First-principles data

With r²SCAN+D3(BJ), we obtain for Nb1 Se6 Ti2 [R-3] a density of states within about 0.2 eV of the Fermi energy of 0.462 states/eV per atom. Calculations on Ag2 Al1 Cu1 [Imm2] with r²SCAN yield a density of states within about 0.2 eV of the Fermi energy of 0.265 states/eV per atom, an average Fermi velocity of 10.83 10⁵ m/s, a direction-averaged ωp of 8.018 eV and an orientation-averaged ρλ product of 9.294 10⁻¹⁶ Ω m². Calculations on Ge2 Ti2 V1 Zr1 [P-4m2] with vdW-DF3-opt2 yield a density of states within about 0.2 eV of the Fermi energy of 0.910 states/eV per atom. Calculations on Bi1 O6 Pb1 Pt1 [P312] with vdW-DF3-opt2 yield a density of states within about 0.2 eV of the Fermi energy of 0.358 states/eV per atom. With M06-SX, we obtain for Cu1 Mg1 Pt1 Sc1 [F-43m] a density of states within about 0.2 eV of the Fermi energy of 0.438 states/eV per atom and an average Fermi velocity of 7.838 10⁵ m/s. Calculations on In1 Na2 Pb1 [F-43m] with GGA-PBEsol yield a density of states within about 0.2 eV of the Fermi energy of 0.621 states/eV per atom, an average Fermi velocity of 6.489 10⁵ m/s, an elastic modulus C11 of 25.15 GPa, an elastic modulus C12 of 27.50 GPa and an elastic modulus C44 of 9.18 GPa. With SCAN, we obtain for Al1 Mo1 Ni1 Ti1 [F-43m] a density of states within about 0.2 eV of the Fermi energy of 1.162 states/eV per atom and an average Fermi velocity of 2.372 10⁵ m/s. Calculations on TiRh2 [Cmmm] (+0.5% biaxial strain in the (001) plane) with r²SCAN+SOC yield a density of states within about 0.2 eV of the Fermi energy of 0.658 states/eV per atom, an E(ε) − E(0) of 0.763 meV per atom and an average in-plane stress (tensile positive) of 1.639 GPa. With LDA, we obtain for Al1 Cu1 Mo1 [Imma] a density of states within about 0.2 eV of the Fermi energy of 0.474 states/eV per atom. With SG4, we obtain for As1 Sb2 Sc4 Te1 [Cmmm] (fixed Sc4Bi2AsTe cell) a density of states within about 0.2 eV of the Fermi energy of 0.358 states/eV per atom. Calculations on NbVN2 [Imm2] (-1.2% uniaxial strain along [001]) with WC yield a density of states within about 0.2 eV of the Fermi energy of 0.149 states/eV per atom. With OFR2, we obtain for Ir7Cu [Fm-3m] (remark: doubtful) a density of states within about 0.2 eV of the Fermi energy of 1.355 states/eV per atom.